| Crystal | System | Theory | Remark | Core-level Sc 2p3/2 binding energy (from the vacuum level, calibrated to one measured line) [eV] |
|---|---|---|---|---|
| gaseous tris(methylcyclopentadienyl)scandium (Sc(MeCp)3) | Sc atom (bonded to 15 C), isolated molecule | HSE06 ΔSCF on r2SCAN+rVV10 geometries | its lab check passed, but lacked some of these elements; its calibration, in a metal, may not carry over; less sure for a transition metal in a compound | 405.39 |